Relaxed structures from a DFT study of interstitial O near the interface of SiO2 on the polar faces of Al0.25Ga0.75N

They can include metastable forms and reference structures, such as a clean host or a free molecule. Learned potentials proposed many of the starting structures, and made any amorphous part.

A periodic cell (Al20Ga59H6N75O74Si33, charge -1, net moment 1 μB), relaxed in HSE06:
267
Lattice="11.4786 0 0 -0.4415 11.4701 0 0.8757 -0.6175 24.9292" pbc="T T T"
N 2.39 8.931 0.443
N 8.626 7.252 0.638
N 4.7 11.165 0.597
N 5.509 8.034 0.725
N 3.4 5.806 0.801
N 0.275 6.526 0.769
N 1.973 0.509 0.859
N 7.328 2 0.855
N 4.249 2.787 0.906
N 1.158 3.471 0.899
N 9.579 4.22 0.854
N 10.853 9.653 0.864
N 7.858 10.4 0.866
N 10.437 1.208 0.954
N 6.394 5.08 1.115
Ga 4.182 9.395 1.214
Ga 6.887 0.165 1.334
Ga 3.83 0.943 1.312
Ga 2.015 7.136 1.301
Ga 10.396 7.799 1.28
Ga 7.338 8.577 1.303
Al 1.147 10.155 1.287
Ga 11.314 4.786 1.435
Ga 8.241 5.515 1.354
Al 9.559 10.927 1.437
Al 0.666 1.731 1.459
Ga 9.111 2.467 1.478
Ga 6.008 3.252 1.454
Ga 2.904 4.048 1.47
Al 5.076 6.349 1.469
N 4.184 9.307 3.235
N 1.187 10.061 3.211
N 6.852 0.169 3.299
N 3.804 0.939 3.286
N 0.702 1.713 3.333
N 8.138 5.515 3.345
N 2.058 7.092 3.295
N 10.369 7.795 3.266
N 7.24 8.557 3.288
N 9.525 10.862 3.323
N 9.055 2.469 3.41
N 5.99 3.276 3.394
N 2.899 4.066 3.397
N 11.275 4.764 3.368
N 5.077 6.31 3.354
Ga 2.028 0.402 3.885
Al 6.402 5.045 3.946
Ga 0.251 6.562 3.927
Ga 8.597 7.307 3.934
Al 5.509 8.081 3.901
Al 2.465 8.837 3.904
Ga 10.864 9.575 3.882
Ga 7.734 10.344 3.918
Ga 4.652 11.098 3.916
Ga 10.406 1.18 3.955
Ga 7.281 1.942 3.984
Ga 4.212 2.726 3.963
Ga 1.121 3.493 3.985
Ga 9.49 4.271 3.983
Al 3.334 5.823 3.952
N 2.003 0.397 5.833
N 6.388 5.023 5.843
N 3.292 5.809 5.849
N 5.481 8.088 5.808
N 2.466 8.797 5.835
N 10.843 9.569 5.834
N 10.388 1.163 5.893
N 7.252 1.895 5.921
N 4.182 2.704 5.902
N 1.063 3.492 5.914
N 9.515 4.263 5.925
N 0.252 6.507 5.896
N 8.593 7.305 5.89
N 7.687 10.368 5.886
N 4.661 11.067 5.887
Al 6.826 0.139 6.493
Ga 3.761 0.893 6.49
Ga 0.684 1.672 6.503
Ga 9.045 2.445 6.483
Ga 5.96 3.239 6.511
Ga 2.844 4.008 6.484
Al 11.253 4.747 6.495
Ga 8.146 5.515 6.54
Ga 5.075 6.302 6.517
Al 1.988 7.037 6.454
Ga 10.373 7.8 6.493
Ga 7.24 8.565 6.515
Al 4.204 9.312 6.464
Ga 1.119 10.092 6.475
Ga 9.495 10.83 6.465
N 6.806 0.141 8.389
N 3.718 0.92 8.442
N 0.701 1.615 8.445
N 9.024 2.418 8.403
N 2.852 3.952 8.417
N 11.233 4.704 8.38
N 1.973 6.995 8.352
N 10.335 7.805 8.44
N 4.228 9.268 8.372
N 1.115 10.137 8.439
N 9.491 10.795 8.401
N 5.911 3.261 8.46
N 8.086 5.474 8.493
N 5.109 6.278 8.508
N 7.183 8.513 8.479
Ga 2.429 8.797 8.921
Ga 10.358 1.13 8.987
Ga 7.249 1.939 9.035
Al 4.16 2.708 8.953
Ga 3.323 5.718 9.045
Ga 0.165 6.494 8.99
Ga 7.706 10.315 9.009
Ga 4.603 11.076 9.035
Al 2.007 0.405 9.08
Ga 1.071 3.426 9.083
Ga 9.464 4.197 9.059
Ga 8.566 7.269 9.12
Ga 10.83 9.57 9.107
Al 6.367 4.983 9.151
Al 5.466 8.036 9.156
N 4.113 2.745 10.78
N 2.395 8.707 10.84
N 10.329 1.126 10.882
N 0.194 6.503 10.925
N 7.727 10.302 10.921
N 2.027 0.411 11.03
N 7.268 1.924 10.986
N 1.004 3.332 11.033
N 9.462 4.116 10.973
N 3.232 5.738 11.018
N 4.553 11.033 11.012
N 6.343 4.941 11.104
N 8.576 7.251 11.053
N 5.368 8.079 11.145
N 10.867 9.589 11.105
Al 1.919 6.979 11.195
Ga 6.817 0.114 11.518
Ga 3.839 1.023 11.549
Al 0.567 1.544 11.587
Al 9.042 2.367 11.558
Ga 5.836 3.091 11.576
Ga 11.213 4.698 11.621
Al 3.974 9.342 11.637
Ga 1.216 10.064 11.607
Ga 9.463 10.837 11.556
Ga 2.779 3.909 11.656
Ga 8.182 5.422 11.692
Ga 7.245 8.539 11.662
Ga 4.995 6.211 11.812
Ga 10.357 7.75 11.792
O 4.991 1.895 13.011
O 2.622 9.707 13.091
O 11.686 0.902 13.178
O 9.269 2.036 13.233
H 2.848 3.791 13.174
O 6.917 -0.116 13.282
H 10.508 7.87 13.321
O 11.28 5.196 13.357
O 8.624 5.307 13.423
O 7.508 8.866 13.431
O 4.942 5.908 13.618
O 9.063 10.967 13.703
Si 10.263 1.006 13.954
Si 7.475 10.35 14.017
Si 9.969 5.185 14.302
O 3.153 7.516 14.471
Si 5.079 2.113 14.644
Si 2.912 9.098 14.622
O 6.279 3.197 14.837
Si 4.05 6.214 14.927
O 4.348 9.775 14.868
O 3.603 2.564 15.131
O 10.018 3.795 15.124
O 2.916 5.08 15.208
O 5.408 0.792 15.489
O 10.559 1.32 15.501
O 9.969 6.304 15.485
O 6.857 10.376 15.518
O 1.028 3.132 15.598
O 1.751 9.315 15.718
Si 2.56 3.613 15.787
Si 5.287 10.717 15.787
O 7.589 5.365 15.915
Si 10.955 2.84 15.99
Si 6.971 3.882 16.155
O 4.893 6.454 16.314
O 10.735 9.303 16.518
Si 8.75 6.348 16.576
O 8.427 7.963 16.673
O 8.002 2.855 16.844
Si 0.786 9.09 17.029
O 5.717 4.109 17.157
Si 9.329 9.116 17.344
O 4.808 10.347 17.27
O 2.759 3.631 17.369
O 10.54 2.985 17.547
O 8.493 10.489 17.573
Si 5.423 5.631 17.666
O 0.984 7.655 17.788
O 9.088 5.8 18.027
Si 9.012 2.815 18.133
O 1.188 10.25 18.085
O 6.706 6.148 18.484
Si 2.958 4.447 18.726
O 4.169 5.5 18.672
O 8.955 1.338 18.775
O 9.841 8.749 18.836
Si 4.832 10.918 18.774
Si 8.375 -0.142 18.861
O 4.363 0.796 18.86
O 6.785 -0.095 19.022
O 1.665 5.356 19.05
Si 1.291 6.923 19.231
O 8.513 3.821 19.27
Si 7.995 5.419 19.383
O 1.838 1.003 19.468
Si 1.017 10.906 19.555
O 4.343 9.707 19.736
Si 3.3 1.616 19.781
O 3.283 3.232 19.755
O 2.556 7.712 19.873
Si 9.804 9.705 20.146
O 10.995 10.788 20.095
O 8.454 10.568 20.195
O 11.538 6.906 20.272
O 8.878 6.368 20.424
O 6.832 4.97 20.645
Si 3.147 9.028 20.598
O 1.963 10.14 20.623
Si 10.146 7.064 21.085
O 3.681 1.253 21.293
O 9.928 8.662 21.338
Ga 6.336 3.889 21.878
O 6.097 2.118 22.005
O 5.637 -0.408 22.125
O 3.573 8.601 22.116
Si 4.958 1.023 22.221
O 10.289 6.505 22.617
O 6.168 8.677 23.193
O 1.583 7.412 23.343
O 11.769 4.219 23.42
O 2.909 4.791 23.401
O 7.459 6.276 23.446
O 10.152 2.123 23.53
O 5.508 4.118 23.501
Si 2.756 8.469 23.522
Ga 6.064 10.412 23.533
O 1.527 0.954 23.575
O 4.823 6.615 23.561
O 2.173 9.995 23.627
O 10.363 10.427 23.638
O 7.823 10.86 23.552
O 4.151 0.877 23.689
Ga 1.329 5.653 23.73
Si 9.086 6.47 23.747
O 8.851 8.214 23.745
O 9.161 4.689 23.832
Ga 11.234 0.7 23.897
Si 4.352 5.119 23.945
Si 6.281 7.281 23.863
Si 2.772 0.08 24.03
Si 10.391 3.656 23.984
Si 8.93 9.784 23.995
H 8.275 1.388 24.764
H 5.109 2.241 24.82
H 2.026 2.877 24.804
H 11.655 9.098 24.772

A periodic cell (Al20Ga59H6N75O74Si33, charge +2), relaxed in HSE06:
267
Lattice="11.4786 0 0 -0.4415 11.4701 0 0.8757 -0.6175 24.9292" pbc="T T T"
N 8.497 7.175 0.486
N 2.297 8.831 0.455
N 4.62 11.065 0.59
N 9.407 4.154 0.698
N 3.295 5.71 0.739
N 0.164 6.438 0.73
N 5.424 7.931 0.699
N 6.242 4.887 0.754
N 1.891 0.409 0.859
N 10.373 1.13 0.94
N 7.227 1.899 0.875
N 1.037 3.389 0.863
N 10.761 9.562 0.853
N 7.782 10.317 0.854
N 4.137 2.687 0.956
Ga 8.03 5.404 1.246
Ga 10.297 7.709 1.231
Ga 4.094 9.3 1.209
Ga 6.791 0.081 1.345
Ga 3.748 0.843 1.316
Ga 11.157 4.691 1.349
Ga 1.924 7.027 1.274
Ga 7.222 8.508 1.304
Al 1.059 10.063 1.283
Ga 9.014 2.389 1.407
Ga 2.792 3.965 1.43
Al 5.022 6.168 1.377
Al 9.488 10.852 1.433
Al 0.598 1.647 1.452
Ga 5.911 3.164 1.499
N 8.043 5.447 3.248
N 10.281 7.717 3.223
N 4.112 9.225 3.222
N 1.108 9.981 3.208
N 6.78 0.085 3.304
N 3.732 0.851 3.292
N 0.635 1.638 3.322
N 11.177 4.687 3.302
N 5.012 6.215 3.283
N 1.977 7.01 3.271
N 7.169 8.479 3.261
N 9.452 10.79 3.316
N 8.98 2.401 3.357
N 5.916 3.199 3.416
N 2.815 3.992 3.369
Al 5.429 7.985 3.85
Ga 1.958 0.326 3.868
Ga 10.332 1.121 3.916
Ga 4.13 2.65 3.938
Ga 1.04 3.429 3.938
Ga 9.396 4.204 3.917
Al 6.326 4.97 3.908
Al 3.27 5.744 3.902
Ga 0.172 6.479 3.869
Ga 8.52 7.218 3.886
Al 2.393 8.757 3.875
Ga 10.789 9.497 3.853
Ga 7.666 10.272 3.9
Ga 4.581 11.016 3.908
Ga 7.216 1.868 3.96
N 1.948 0.337 5.825
N 6.333 4.965 5.813
N 3.244 5.749 5.815
N 5.424 8.022 5.772
N 2.415 8.736 5.816
N 10.784 9.506 5.822
N 10.331 1.109 5.865
N 7.202 1.836 5.906
N 4.125 2.643 5.887
N 1.007 3.435 5.88
N 9.45 4.206 5.876
N 0.195 6.448 5.871
N 8.534 7.24 5.86
N 7.634 10.307 5.873
N 4.609 11.006 5.884
Ga 8.991 2.389 6.444
Ga 2.793 3.949 6.438
Al 11.193 4.682 6.432
Al 1.947 6.979 6.404
Ga 10.312 7.739 6.441
Al 4.157 9.253 6.431
Ga 1.071 10.031 6.429
Ga 9.439 10.782 6.424
Al 6.774 0.085 6.468
Ga 3.71 0.837 6.464
Ga 0.628 1.616 6.46
Ga 5.904 3.178 6.472
Ga 8.084 5.448 6.489
Ga 5.024 6.243 6.476
Ga 7.179 8.508 6.465
N 11.197 4.65 8.333
N 1.958 6.958 8.331
N 6.777 0.103 8.376
N 3.684 0.876 8.431
N 0.663 1.571 8.42
N 8.992 2.376 8.38
N 5.875 3.215 8.441
N 2.825 3.907 8.387
N 10.289 7.762 8.447
N 7.14 8.48 8.448
N 4.197 9.228 8.355
N 1.082 10.092 8.42
N 9.454 10.768 8.383
N 8.038 5.422 8.461
N 5.081 6.241 8.486
Al 4.13 2.662 8.932
Ga 0.161 6.434 8.859
Ga 2.408 8.769 8.887
Al 1.974 0.368 9.037
Ga 10.327 1.102 8.965
Ga 7.218 1.905 9.007
Ga 1.056 3.378 9.018
Ga 9.426 4.155 8.993
Ga 3.31 5.662 9.002
Ga 8.479 7.214 9.025
Ga 10.802 9.562 9.007
Ga 7.67 10.28 8.973
Ga 4.575 11.039 9.002
Al 6.318 4.933 9.117
Al 5.433 8 9.127
N 4.098 2.71 10.78
N 0.201 6.477 10.838
N 2.391 8.694 10.831
N 10.326 1.101 10.882
N 9.45 4.109 10.922
N 7.721 10.278 10.894
N 2.001 0.375 10.999
N 7.274 1.909 10.974
N 1.008 3.317 10.983
N 3.231 5.709 10.994
N 8.526 7.206 11.026
N 4.549 11.016 10.999
N 6.311 4.915 11.098
Al 1.936 6.958 11.098
N 5.373 8.07 11.142
N 10.85 9.544 11.158
Ga 10.321 7.721 11.258
Ga 6.807 0.101 11.483
Ga 3.818 0.984 11.5
Al 0.575 1.541 11.55
Al 9.043 2.361 11.531
Ga 11.216 4.66 11.487
Ga 9.436 10.833 11.549
Ga 5.824 3.054 11.582
Ga 2.776 3.886 11.645
Ga 8.139 5.359 11.63
Al 3.978 9.331 11.635
Ga 1.235 10.045 11.585
Ga 7.227 8.553 11.664
Ga 4.978 6.211 11.8
O 5.059 1.948 13.051
O 2.698 9.725 13.096
O 6.962 -0.128 13.247
O 11.763 1.019 13.19
O 9.38 2.229 13.234
H 2.81 3.806 13.175
O 11.278 5.289 13.219
O 8.598 5.209 13.395
O 7.713 8.915 13.402
O 4.936 6.094 13.633
O 9.128 11.106 13.679
Si 10.34 1.147 13.939
Si 7.574 10.408 13.986
Si 9.993 5.128 14.129
Si 5.181 2.196 14.673
O 3.145 7.66 14.666
Si 3.005 9.263 14.678
O 6.332 3.369 14.811
O 4.444 9.938 14.892
Si 4.084 6.358 14.974
O 9.964 6.619 15.117
O 3.719 2.644 15.205
O 10.227 4.094 15.301
O 3.009 5.172 15.279
H 10.818 7.015 15.338
O 10.615 1.512 15.486
O 7.004 10.439 15.499
O 5.605 0.911 15.555
O 1.166 3.234 15.787
O 7.696 5.628 15.818
O 1.877 9.62 15.782
Si 5.446 10.813 15.819
Si 2.721 3.702 15.906
Si 11.081 2.96 16.082
Si 7.048 4.095 16.072
O 4.995 6.625 16.33
Si 8.758 6.723 16.358
O 8.62 8.322 16.537
O 10.899 9.677 16.564
O 8.129 3.107 16.729
Si 0.956 9.5 17.135
O 5.88 4.334 17.152
O 5.101 10.324 17.309
Si 9.485 9.471 17.356
O 3.029 3.77 17.47
O 10.574 3.057 17.621
O 8.621 10.81 17.621
Si 5.514 5.822 17.673
O 9.402 6.182 17.716
O 1.029 8.037 17.869
Si 9.008 3.007 18.098
O 1.393 10.652 18.181
O 6.888 6.341 18.431
O 4.329 5.703 18.744
O 4.452 1.633 18.822
Si 3.036 4.712 18.767
O 1.71 5.626 18.752
O 9.933 9.003 18.831
O 8.735 1.635 18.866
Si 8.368 5.814 18.942
Si 5.073 10.638 18.889
Si 8.488 0.059 18.984
O 8.528 4.211 19.084
O 6.938 -0.219 19.233
O 4.313 0.245 19.186
Si 1.286 7.113 19.21
Si 1.81 -0.325 19.754
O 4.585 9.363 19.757
O 2.129 1.239 20.02
O 3.136 3.689 20.001
O 2.518 7.747 20.015
Si 3.498 2.121 20.12
O 11.482 6.893 20.185
Si 10.05 9.903 20.199
O 11.334 10.851 20.239
O 8.833 6.581 20.26
O 8.79 10.894 20.264
Si 3.301 8.981 20.7
O 2.295 10.238 20.708
Si 10.14 7.159 21.043
O 10.042 8.75 21.307
O 4.392 1.967 21.441
O 5.759 -0.25 22.077
O 3.629 8.562 22.227
O 10.06 6.464 22.524
Si 5.243 1.187 22.557
O 5.353 4.188 23.248
O 6.127 8.645 23.185
O 6.45 1.94 23.341
O 11.468 4.305 23.296
O 1.525 7.321 23.283
O 10.209 1.927 23.393
O 8.784 4.117 23.405
O 2.76 4.705 23.366
O 7.39 6.26 23.401
O 1.542 0.869 23.515
Ga 6.013 10.392 23.515
O 8.202 -0.568 23.579
O 4.681 6.605 23.57
O 8.729 8.327 23.572
Si 2.698 8.364 23.559
O 2.065 9.873 23.645
O 10.335 10.345 23.645
O 4.112 0.713 23.697
Ga 7.021 3.71 23.724
Ga 1.2 5.57 23.7
Si 8.946 6.74 23.675
Si 10.213 3.469 23.808
Ga 11.278 0.591 23.884
Si 4.21 5.073 23.866
Si 6.148 7.24 23.851
Si 2.734 -0.046 24.026
Si 8.861 9.851 24.012
H 8.069 1.253 24.78
H 1.941 2.757 24.768
H 11.58 9.04 24.762
H 5.095 2.102 24.871
